First-principles data

- α-Al₂O₃, missing O atom complexed with Mg replacing Al, charge -1, atom: Al with 5 O at 1.88 to 2.08 Å, 1.7 Å from the defect: PBEsol ΔSCF on r2SCAN geometries (remark: such values missed their lab check, which had only other elements) E_B(Al 2p) − E_B(Al 2p, perfect crystal) -0.99 eV
- an isolated pair of neutral F and Ir atoms, lowest electronic state found, relative to the separate atoms: scalar-relativistic PBE0 (remark: not checked against measurements; lacks spin-orbit coupling, which matters here) E_int at R = 0.8 Å 175.3 eV, E_int at R = 0.9 Å 103.3 eV, E_int at R = 1 Å 60.64 eV, E_int at R = 1.1 Å 34.24 eV, E_int at R = 1.2 Å 17.87 eV, E_int at R = 1.3 Å 7.937 eV
- hcp Ru(0001) / 2 atomic planes of bcc Mo(110) / hcp Ru(0001) junction, listed from the bottom up, matched at 15:14:15 surface cells, strained by up to 1.8%, each crystal's close-packed rows turned from the last one's by 11° then 11°: RPBE (remark: the same calculation in r2SCAN missed its lab check; an idealized interface) work of adhesion W_ad at the Mo/upper Ru interface 4.21 J/m2
- a-In-Ga-Zn-O (In:Ga:Zn = 3:1:2) containing an H_i defect, 168-atom sample no. 4, Fermi level at the conduction band minimum, against ½H2: HSE06 (relaxed in HSE06) (remark: a learned potential made the glass; the activation energy is too high, to judge by measurements) sum of the lowest formation energy and the long-range migration barrier, charge +1 -0.10 eV
- I/Cu(110) with 11.2 I atoms nm⁻² adsorbed on the originally clean surface, removal of one surface atom as CuI(g), 0.72 nm² cell: rev-vdW-DF2//r2SCAN+rVV10 (remark: not checked against measurements; a rebuilt layer, which a real surface needn't reach; an upper bound) removal energy at the easiest site found, with any ligands taken from the surface 2.35 eV
- bare Ge(100), with buckled dimers (p(2×2)), C atom (bonded to 3 H and C) of intact adsorbed EtSH, coverage 0.78 per nm²: HSE06 ΔSCF on r2SCAN+rVV10 geometries (remark: not checked against measurements) binding-energy shift of the C 1s photoelectron peak relative to C attached to 3 H and one C in gaseous ethanethiol -0.68 eV
- gas-phase reaction InMe2(CF3) → InMe2 + CF3: a collision-limit estimate on ωB97M(2)//PBE0-D3(BJ) (remark: not checked against measurements) log10 of an upper bound on the high-pressure rate constant in s⁻¹ at 200 °C -12.5, log10 of an upper bound on the high-pressure rate constant in s⁻¹ at 300 °C -7.2, log10 of an upper bound on the high-pressure rate constant in s⁻¹ at 400 °C -3.5
- a-InGaZnO₄, O atom (bonded to 1 In, 2 Ga and 1 Zn at 1.87 to 2.49 Å), defect-free, quenched sample 3: HSE06 on r2SCAN geometries (remark: such values missed their lab check; a learned potential made the glass; the sign means little, as η is near 1) ¹⁷O quadrupolar coupling constant C_Q 3.23 MHz
- Ta2Si (space group I4/mcm), Si on Ta's site paired with one Ta vacancy: r2SCAN + transition-state theory with r2SCAN vibrations (remark: this method missed its lab check on diffusion in compounds; a lower path may exist) base-10 logarithm of the point-defect diffusivity (cm²/s) at 300 °C for migration within the basal plane -34.6
- reaction Co(Me-amd)2(g) + 4/3 AlH(CH3)2(g) → CoAl(s) + 1/3 AlH2(Me-amd)(g) + 5/3 CH3CN(g) + 13/6 C2H4(g) + 5/3 HCN(g) + 25/6 H2(g), Me-amd: N,N'-dimethylacetamidinate: rev-vdW-DF2 (remark: this method missed its lab check, putting depositions too far uphill) electronic reaction energy ΔE_r 3.25 eV, free energy change of the reaction at 200 °C, 1 bar of each gas -2.30 eV, free energy change of the reaction at 300 °C, 1 bar of each gas -3.25 eV, free energy change of the reaction at 400 °C, 1 bar of each gas -4.20 eV
- a-In-Ga-Zn-O (In:Ga:Zn = 1:4:1) containing an H_i defect, charge +1, as a hydroxyl whose O is bonded to Ga at 1.84 Å, Zn at 1.93 Å, with the next O 1.61 Å from H: DFT (r2SCAN) (remark: a learned potential made the glass; this method's wavenumbers just missed their lab check) harmonic wavenumber of the O–H stretching mode 3056 cm⁻¹, O–H bond distance 0.993 Å, q_Bader(H) 0.64 e
- reaction Al(iPr-amd)I* → AlI* + iPr-amd* on Al/Ni-terminated NiAl(110), iPr-amd: N,N'-diisopropylacetamidinate: rev-vdW-DF2 (remark: this method puts whole depositions too far uphill; a bond is so stretched that an adsorbate may be little more than its pieces) reaction energy with each species adsorbed separately 0.73 eV